Calculated properties

r²SCAN+rVV10 gives interstitial Au (Au_i) in zinc blende gallium antimonide (F-43m, no. 216) a Bader charge of the Au atom in charge state +1 of -0.49 e and a Bader charge of the Au atom in charge state 0 of -0.57 e.

DFT-r2SCAN predicts that interstitial Au in GaAl3P4 (P-43m) (an ordered alloy) has a Bader charge of the Au atom in charge state +1 of -0.55 e, a Bader charge of the Au atom in charge state 0 of -0.35 e and a Bader charge of the Au atom in charge state -1 of -0.35 e.